With rev-vdW-DF2, we obtain for IrOCp adsorbed on Ir(211) (remark: this method missed its lab check; some starts fell apart, so it may be short-lived) a formation energy (against Ir(s), CH4(g), H2O(g) and H2(g)) of 4.38 eV.
Calculations on Cl on O's site in amorphous In-Ga oxide (In:Ga = 1:1) (at an O site originally bonded to Ga at 1.85 Å, Ga at 1.88 Å, Ga at 2.04 Å, Fermi level at the conduction band minimum, against ½Cl2 and ½O2) with HISS (remark: a learned potential made the glass; not checked against measurements; one site in one model; the ion has left its site, so it's more like an interstitial near a neutral vacancy; includes a lasting rearrangement of the glass) yield a formation energy (charge -1) of 4.05 eV.